Al2 O4 Sn1 (#40) | r²SCAN | first-step weight loss due to O2 release 6.8 %
BiAl(BO3)2 (C2) | r²SCAN | first-step weight loss due to O2 release 2.3 %